With EV93, we obtain for Ni2In-type BaF2 (at 16 GPa) an absorption edge at α = 10 μm⁻¹ of 7.757 eV, a R(589 nm) of 6.910 %, a n at 589 nm of 1.713, an optical constant k at λ = 589 nm of 0.000, a n at 193 nm of 1.905 and an optical constant k at λ = 193 nm of 0.000. When BaF2 (Fm-3m) at ambient pressure is measured, the refractive index is 1.45.